First-principles data

Q: What does DFT (PBEsol) give for LuAuGe [#186] (uniaxial [1-100] strain of +2%, laterally clamped)?
A: The theoretical band gap is 0.00 eV.

Task: estimate the r²SCAN+rVV10 result for SO3 [#14] (+1.5% biaxial strain parallel to (001)).
Answer: theoretical band gap 6.07 eV

Task: estimate the evGW0@r²SCAN result for GaO [#71] (under 8 GPa).
Answer: theoretical band gap 4.23 eV

Q: What does AM05 give for TaMo2 [Cmmm]?
A: The theoretical band gap is 0.00 eV.

Task: estimate the HSE06 hybrid DFT result for Rh3P2 [#115].
Answer: theoretical band gap 0.00 eV

Q: What does DSH give for Ba2SiS4 [#11] (constrained to the Sr2SiS4 lattice)?
A: The theoretical band gap is 4.59 eV.

Task: estimate the evGW0@PBEsol result for K2YBiS4 [#10] (+2.25% uniaxial strain parallel to [100]).
Answer: theoretical band gap 3.23 eV

Q: What does HSE12s give for W3Ti [#223]?
A: The theoretical band gap is 0.00 eV.

Q: What does r2SCAN meta-GGA give for BeO [F-43m]?
A: The theoretical band gap is 7.77 eV.
In the lab, BeO (wurtzite, P63mc) shows a band gap of 10.59 eV.

Q: What does DFT-LDA give for Ca4H6BrCl [#12] (+0.75% biaxial strain parallel to (010))?
A: The theoretical band gap is 1.24 eV.

Q: What does HSE06 hybrid DFT give for BiMoN3 [#63]?
A: The theoretical band gap is 0.98 eV.

Q: What does r²SCAN+D3(BJ)-ATM give for In5SnBi2SbTe [#1]?
A: The theoretical band gap is 0.00 eV.